DFT results

orthorhombic CuTlS (space group Pnma) was studied in r²SCAN+rVV10, where its shear modulus equals 9 GPa and its Young's modulus equals 24 GPa.